DFT results

Within PBEsol ΔSCF on r2SCAN+rVV10 geometries, a surface Zr atom (bonded to 6 O, and to N of the adsorbate; 1.2 Å below the adsorbate-free surface's top heavy atom) beside the adsorbed product of the step O-Hf(C5H5)(NMe2)2* + H2O → O-Hf(C5H5)(NMe2)(OH)* + HNMe2 (earlier: HfCp(NMe2)3 binds at O-H and loses NMe2 as HNMe2) on hydroxylated m-ZrO2(-111) slab with 4.5 bridge-bonded OH per nm² of surface (coverage 0.75 × 10¹⁴ cm⁻²) (remark: its lab check passed, but had no case like this; its calibration, in a metal, may not carry over; the product may have lower forms; less sure for a transition metal in a compound) is found to have a Zr 3d5/2 binding energy (referenced to the vacuum level of the adsorbate-free surface, calibrated to one measured line) of 185.95 eV.